Calculations on the gas-phase reaction AlMe(NH2)2 → AlMe(NH2) + NH2 with a collision-limit estimate on r2SCAN-D4//PBE0-D3(BJ) (remark: not checked against measurements) yield a log10 k$_∞$ (s⁻¹), upper bound, 200 °C of -28.4, a log10 k$_∞$ (s⁻¹), upper bound, 300 °C of -20.3 and a log10 k$_∞$ (s⁻¹), upper bound, 400 °C of -14.6.
Calculations on Si$_3$Ge:Al (P-4m2, [Al] = 3.8×10²⁰ cm⁻³, 3.12% of Ge sites) (ordered alloy, periodically repeated neutral dopants, lattice constants fixed at the undoped r2SCAN values, no SOC) with HSE06 on r2SCAN geometries (remark: this method missed its lab check) yield a m$_{opt}$,c of the pristine host under rigid-band hole doping to the same carrier concentration of 0.329 m₀ and an optical effective mass perpendicular to the c axis of the undoped host in the rigid-band approximation at the same hole concentration of 0.333 m₀.
Calculations on the B$_{Mg}$ defect in magnesium oxide (No. 225) (charge +1, atom: O with 5 Mg at 2.00 to 2.06 Å, 2.9 Å from the defect) with r²SCAN yield a ground-state partial charge on oxygen from Bader analysis of -1.64 e and a Bader charge difference Δq of O (defective minus pristine crystal) of 0.03 e.
With optB88-vdW//rev-vdW-DF2, we obtain for the reaction MoCl$_5$* + Si* → MoCl$_4$* + SiCl* on Si-terminated Mo$_3$Si(110) (remark: this method puts whole depositions too far uphill) an energy of reaction with all species adsorbed separately of -0.38 eV.
Calculations on gaseous ZrCl3Br⁺ (doublet, cation of: bromotrichlorozirconium) with ωB97X-D3(BJ) yield a Zr partial atomic charge (Hirshfeld) of 0.78 e, a lowest Cl Hirshfeld atomic charge of -0.04 e, a highest Hirshfeld charge on any Cl atom of 0.04 e, a Br partial atomic charge (Hirshfeld) of 0.26 e, a Hirshfeld atomic spin population of zirconium of -0.01 and a lowest spin population on an individual chlorine atom from Hirshfeld analysis of 0.00.
Calculations on the etch step (*Si)2(*SiCl)Si• + NF3(g) → (*Si)2(*SiCl)SiF + NF2(g) (the dangling bond taking F from NF3) on Cl-Si(100) surface (2×1, 1 Cl on each dimer atom) (periodic slab with a lateral area of 1.18 nm²) with rev-vdW-DF2//r2SCAN+rVV10 (remark: not checked against measurements) yield an adsorption energy E$_{ads}$ before reaction (negative = exothermic) of -0.16 eV, a reaction energy ΔE$_r$ (free reactants → free products) of -2.95 eV, a ΔE$_{rxn}$ from isolated reactants to adsorbed products (before desorption) of -3.08 eV and an E$_{des}$ of the gaseous product of 0.12 eV.
With r2SCAN+rVV10//rev-vdW-DF2, we obtain for CH$_2$C(CH$_2$)N* → CH$_2$CN* + CH$_2$* on Ni/Si-terminated NiSi(111) (remark: the same calculation in rev-vdW-DF2 missed its lab check; the surface itself rearranges) an activation energy (E$_a$) relative to the adsorbed reactant state of 2.10 eV.
Calculations on the Ir$_{In}$ defect in zinc-blende indium phosphide (No. 216) (total magnetization (μB): 1 for q = +1, 2 for q = 0) with r2SCAN + one-dimensional multiphonon theory with HSE06 coupling (remark: the spin is unsure; from an extrapolated curve; other routes probably dominate; such values missed their lab check badly, and real capture can be far faster) yield an electron-capture cross section of the +1 charge state at 300 K, direct multiphonon process of 1.4e-22 cm² and a direct multiphonon hole capture cross-section at 300 K, charge state 0 of 2.4e-18 cm².
Calculations on gaseous ScCl2Br (name: bromodichloroscandium) with ωB97X-D3(BJ) yield a distance between the central Sc atom and a coordinating Cl atom of 2.265 Å, a Sc–Br distance of 2.417 Å, a bond angle ∠(Br–Sc–Cl) of 120 ° and an angle Cl-Sc-Cl of 120 °.
With harmonic transition-state theory on r2SCAN+rVV10//rev-vdW-DF2, we obtain for the reaction HMe-amd* → Me-amd* + H* on Cu(111) (HMe-amd: N,N'-dimethylacetamidine, Me-amd: N,N'-dimethylacetamidinate) (remark: the same calculation in rev-vdW-DF2 missed its lab check on barriers) a log10 of the rate constant of the forward reaction in s⁻¹ at 200 °C of 6.6, a log10 of the rate constant of the forward reaction in s⁻¹ at 300 °C of 7.7, a log10 of the rate constant of the forward reaction in s⁻¹ at 400 °C of 8.4, a 300 °C reverse rate constant per site at unit coverages, log10(k/s⁻¹) of 5.3 and a log10 of the reactive sticking coefficient at 300 °C of -0.1.
Calculations on an O atom (bonded to 1 Ga and 2 Zn at 1.83 to 1.96 Å) in a-In–Ga–Zn–O with cation ratio In:Ga:Zn = 1:3:6 (non-defective cell, melt-quench realization 2) with r²SCAN (remark: such values missed their lab check; a learned potential made the glass) yield a ¹⁷O quadrupole coupling constant (C_Q) of 3.57 MHz and a quadrupolar asymmetry of 0.54.
With r2SCAN+rVV10//rev-vdW-DF2, we obtain for the reaction Rh(acac)(CO)2(g) + 1/2 BH3(g) → Rh(s) + 1/2 BH2OC(CH3)(CHC(CH3)(O))(g) + 2 CHCOH(g) + 1/2 CO2(g) (acac: acetylacetonate) (remark: this method missed its lab check, putting depositions too far uphill) a reaction energy without zero-point or thermal corrections of 4.29 eV, a thermodynamic driving force as ΔG of reaction at 200 °C, each gas at 1 bar of 3.03 eV, a thermodynamic driving force as ΔG of reaction at 300 °C, each gas at 1 bar of 2.79 eV and a thermodynamic driving force as ΔG of reaction at 400 °C, each gas at 1 bar of 2.54 eV.